hexagonal Sc4C2SbSe [P-6m2, no. 187] | PBEsol+SOC | intrinsic resistivity at 300 K 59.0 micro-ohm cm
monoclinic ordered AgGaTe0.5Se1.5 [C2, no. 5], hole-type charge carriers | r2SCAN+SOC (remark: The undoped crystal's own electrons and holes change the coefficient by 10 μV/K or more up to 10¹⁸ per cm³ at 900 K, and the second set's often at heavier doping and lower temperature too. Those values hang on the gap, and on giving electrons and holes the same relaxation time. r2SCAN usually makes a gap too narrow. HSE06 gives these bands a gap of 1.29 eV) | (S²σ/τ)_max at T = 300 K subject to abs(S) ≥ 100 μV/K 5.9 ×10¹⁰ W/(m K² s)
SnGeO4 [I41md] | DFT (r2SCAN) | most intense Raman peak 658 cm⁻¹ | area % of the strongest Raman peak 69 | Raman efficiency (strongest line) 69 ×10⁻⁹ per cm per sr | sum of the scattering efficiencies of all Raman lines 100 ×10⁻⁹ per cm per sr | average electronic dielectric constant 4.13
α-B2O3 [P3121], O 1s core level, reference: IrO2, in space group 136 | DFT (r2SCAN) | binding energy relative to the valence band maximum 529.40 eV | XPS chemical shift -0.60 eV | initial-state contribution to the binding energy shift -3.89 eV | relaxation contribution to the binding energy shift 3.30 eV
hexagonal Ru3LaB2 [P6/mmm, no. 191] | DFT (r2SCAN) | pressure coefficient of the highest-frequency mode 5.5 cm-1/GPa | mode Grüneisen parameter γ(ω_max) 2.10 | minimum mode Grüneisen parameter for frequencies at or above 50 cm-1 -0.5 | K 221 GPa
trigonal Ti3LiS6 [P-3m1, no. 164] | r2SCAN+rVV10 | averaged Li self-IFC 34 N/m | averaged Ti self-IFC 137 N/m | averaged S self-IFC 136 N/m
trigonal Ba2H3Br [P-3m1, no. 164] | DFT (r2SCAN) | per-axis rms displacement of Ba atoms from equilibrium at 298 K 0.110 Å | per-axis rms displacement of H atoms from equilibrium at 298 K 0.184 Å | per-axis rms displacement of Br atoms from equilibrium at 298 K 0.134 Å
cubic Bi2Pt3S2 [I213, no. 199] | DFT (r2SCAN) | highest phonon frequency ω_max 352 cm⁻¹
monoclinic ordered TiGe0.75Si0.25 [P21/m, no. 11] | DFT (r2SCAN) | per-axis rms displacement of Ti atoms from equilibrium at 0 K 0.041 Å | per-axis rms displacement of Ge atoms from equilibrium at 0 K 0.037 Å | per-axis rms displacement of Si atoms from equilibrium at 0 K 0.046 Å
rhombohedral FrGeCl3 [R3m, no. 160] | r2SCAN+rVV10 | averaged Fr self-IFC 18 N/m | averaged Ge self-IFC 115 N/m | averaged Cl self-IFC 48 N/m
orthorhombic Sb6O15S2 [Ccc2, no. 37] | DFT (r2SCAN) | conduction-band Fröhlich electron–phonon coupling constant 4.00 | electron polaron binding energy 194 meV | electron-polaron mass m_pol 3.0 m_0 | hole polaron coupling constant (Froehlich alpha) 13.7 | average energy of the polar longitudinal-optic modes 46 meV
Sr2CaS3 [P-3m1] | r2SCAN+rVV10 | specific isochoric heat capacity cv at T = 298 K 0.450 J/g·K
Mg2AlCr3S8 [R-3m], at 600 K | DFT (r2SCAN) | size of cubic forces relative to harmonic forces in per cent for classical thermal motion 23 | four-phonon share of heat-carrying phonon scattering in per cent 8 | off-diagonal contribution to lattice thermal conductivity in percent 5
tetragonal BiAl2As [I-42d, no. 122] | r2SCAN and r2SCAN+rVV10 | ε∞ 11.1 | ε_ion 1.89 | index of refraction 3.33 | birefringence 0.011 | electronic zero-frequency reflectivity R(0) 0.289 | electronic polarisability 19.8 Å³ per formula unit
CdSb-type zinc monoarsenide | DFT (r2SCAN) | formation energy per atom -0.20 eV atom⁻¹
tetragonal Ir5Ta4Sb5 [I-4, no. 82] | DFT (r2SCAN) (remark: without LO-TO splitting) | top zone-centre optical mode 220 cm⁻¹
monoclinic PdCu2AgF8 [C2/m, no. 12] | DFT (r2SCAN) | averaged Ag self-IFC 146 N/m | averaged Cu self-IFC 225 N/m | averaged Pd self-IFC 268 N/m | averaged F self-IFC 94 N/m
monoclinic BiS2 (bismuth disulfide) [C2/m, no. 12], free carriers (electrons) | HSE06+SOC | (PF/τ)_max (300 K) 7.8 ×10¹⁰ W/(m K² s) | (PF/τ)_max (600 K) 21 ×10¹⁰ W/(m K² s) | (PF/τ)_max (900 K) 31 ×10¹⁰ W/(m K² s)
monoclinic Nb2ZrZnO8 [P2, no. 3] | DFT (r2SCAN) | highest phonon frequency ω_max 851 cm⁻¹ | highest LO phonon frequency at Γ 840 cm⁻¹ | DOS-weighted average phonon frequency ωav 362 cm⁻¹ | Debye temperature from the first moment of the phonon density of states 695 K | width of the largest phonon bandgap 0 cm⁻¹ | zero-point energy (ZPE) 67.3 meV atom⁻¹
Sr2ScGaS5 [Cmc21], holes | HSE06+SOC | thermoelectric power (TEP) at 600 K with doping of 1e+18 per cubic centimetre 677 uV/K | thermoelectric power (TEP) at 600 K with doping of 1e+19 per cubic centimetre 479 uV/K | thermoelectric power (TEP) at 600 K with doping of 1e+20 per cubic centimetre 286 uV/K | thermoelectric power (TEP) at 600 K with doping of 1e+21 per cubic centimetre 121 uV/K
orthorhombic BiBO | DFT (r2SCAN) | specific isochoric heat capacity cv at T = 298 K 0.397 J/g·K
CuH10C10P2O2I [C2] | r2SCAN+rVV10 and r2SCAN | elastic constant C11 19.4 GPa | elastic constant C12 10.4 GPa | elastic constant C13 9.5 GPa | elastic constant C22 16.4 GPa | elastic constant C23 9.6 GPa | elastic constant C33 19.5 GPa
W3MoSe8 [P-6m2] | r2SCAN+rVV10 and r2SCAN | average energy of the polar longitudinal-optic modes 34 meV
β-GaSe [P63/mmc] | HSE06+SOC | undoped thermopower at 900 K with ∇T along a -808 uV/K | Seebeck tensor component Scc at 900 K without doping 470 uV/K
monoclinic GaZnCuSe3 [Cm, no. 8] | DFT (r2SCAN) (remark: signs depend on the cell's orientation) | e11 coefficient 0.03 C m⁻² | e12 coefficient -0.08 C m⁻² | e13 coefficient 0.01 C m⁻² | e15 coefficient 0.02 C m⁻² | e24 coefficient 0.04 C m⁻² | e26 coefficient -0.05 C m⁻²
Zr2Rh [I4/mcm] | DFT (r2SCAN) (remark: has imaginary modes; without LO-TO splitting) | top zone-centre optical mode 201 cm⁻¹
hexagonal Al3Zr5C [P63/mcm, no. 193] | DFT (r2SCAN) (remark: In frozen waves, with the same functional and other k-points, the mode nearest to the one at 51 cm⁻¹ lies at 23, so that frequency is doubtful) | percent change in lattice parameter a per 1% change in volume 0.27 | percent expansion of the c axis for 1% volume expansion 0.47
tetragonal AlZnNi2 [P4/mmm, no. 123] | DFT (r2SCAN) | ωp 6.3 eV | root-mean-square Fermi velocity 0.61 ×10⁶ m/s | ω_log 15 meV | root-mean-square phonon energy ħω_2 weighted by electron–phonon coupling 20 meV | Eliashberg function moment 2∫ω α²F(ω) dω 110 meV² | phonon energy at 50% of the integrated e-ph coupling strength λ 17 meV
tetragonal AlNi2Zr2Sb [I-42d, no. 122] | DFT (r2SCAN) (remark: without LO-TO splitting) | top zone-centre optical mode 328 cm⁻¹
rhombohedral AuSr2N [R-3m, no. 166] | DFT (r2SCAN) | vibrational contribution to the free energy at 50 K 26 meV atom⁻¹ | vibrational contribution to the free energy at 100 K 19 meV atom⁻¹ | vibrational contribution to the free energy at 200 K -7 meV atom⁻¹ | vibrational contribution to the free energy at 298 K -45 meV atom⁻¹ | vibrational contribution to the free energy at 600 K -202 meV atom⁻¹ | vibrational contribution to the free energy at 1000 K -470 meV atom⁻¹
monoclinic silicon monoarsenide, temperature: 600 K | r2SCAN+rVV10 | upper cut-off frequency enclosing 50% of the integrated spectral thermal conductivity κ(ω) 60 cm⁻¹ | upper cut-off frequency enclosing 90% of the integrated spectral thermal conductivity κ(ω) 132 cm⁻¹
CuAlCr4S8 [F-43m], at 600 K | DFT (r2SCAN) | upper cut-off frequency enclosing 50% of the integrated spectral thermal conductivity κ(ω) 47 cm⁻¹ | upper cut-off frequency enclosing 90% of the integrated spectral thermal conductivity κ(ω) 116 cm⁻¹